[rVV10] TiW2O8 (space group C2/m): V/N = 14.0 Å^3/atom
[r2SCAN+D3(BJ)-ATM] Y6Ge3Se2S (space group C2/m): calculated E_gap = 0.00 eV
[r2SCAN] hcp elemental iron, biaxial ε_∥ = -1.5%, (11-20) plane: unit-cell parameter a = 2.413 angstrom, c-axis lattice parameter = 3.787 angstrom, D_calc = 9.593 g/cm^3, average nearest-neighbor distance ⟨d_NN⟩ = 2.353 angstrom, d_min(Fe–first shell) = 2.353 angstrom, maximum distance from Fe to its first-shell neighbors = 2.459 angstrom [expt.: unstrained Fe (α, Im-3m): density = 7.87 g/cm³]
[r2SCAN+D3(BJ)-ATM] MgB2C2 (space group Pnnm), +1.8% shear strain between [010] and [001]: energy relative to the unstrained structure = 0.640 meV/atom, stress in shear = 1.251 GPa